1. C14H8CuN8 in #9: r2SCAN+rVV10 elastic constant (C46) 0.3 GPa
2. SrWON2 in Pmc21: r²SCAN electron mass (along a) 0.23 m_e, electron mass (along c) 0.88 m_e, electron mass (along b) 2.2 m_e
3. BaF4V in #63: r2SCAN+U shear modulus 21.7 GPa, Young's modulus 56.9 GPa, Poisson ratio 0.31, density 4.81 g/cm³, hydrostatic bulk modulus 43.3 GPa, universal anisotropy index 2.6
4. S5SbSc6 in #12: r²SCAN elastic constant (C11) 166 GPa, elastic constant (C12) 52.9 GPa, elastic constant (C13) 70.3 GPa, elastic constant (C22) 165 GPa, elastic constant (C23) 70.1 GPa, elastic constant (C33) 150 GPa
5. ThRuGa2 in P21/m: r²SCAN unscreened plasma energy of free electrons 3.09 eV, least unscreened plasma energy over polarisations 2.53 eV, lowest plasmon 15.40 eV, sunlight absorbed by an opaque piece 46 %, daylight through a 10 nm film 17 %, width of hyperbolic range 0.00 eV
6. Er2ZnS4 in Pnma: r²SCAN (remark: 4f levels left out) gap slope with pressure -24.9 meV/GPa, calculated gap slope with log volume 1.84 eV, calculated least direct gap slope with log volume 1.84 eV, hydrostatic bulk modulus 73.8 GPa
7. C5H6AgClN2O4 in #2: r2SCAN+rVV10 calculated least direct gap 3.06 eV
8. Fe2SnTi in #123: r²SCAN wavelength (dip in reflectance) 460 nm, reflectance (dip in reflectance) 44 %
9. CsGeSSe2Tl in #2: r2SCAN+rVV10 energy above hull 0.0 meV/atom, cohesive energy 3.41 eV/atom, density 5.17 g/cm³, formation energy with spin-orbit coupling -0.772 eV/atom
10. As2PdSb in #12: r²SCAN field gradient Vzz (Sb) 19.6 ×10²¹ V/m², field gradient's asymmetry (Sb) 0.89, quadrupole coupling size (Sb) 257 MHz, highest NQR line (Sb) 69.3 MHz, field gradient Vzz (As) -8.94 ×10²¹ V/m², field gradient's asymmetry (As) 0.54
11. O5PoSrZn in #15: r²SCAN mean Bader basin volume (Sr) 17.5 Å³, mean Bader basin volume (Zn) 11.2 Å³, mean Bader basin volume (Po) 11.8 Å³, mean Bader basin volume (O) 15.4 Å³
12. CoRu3Y2 in #166: r²SCAN colour CIELAB (L*) 86, colour CIELAB (a*) -1, colour CIELAB (b*) 4, colour CIELAB (C*) 5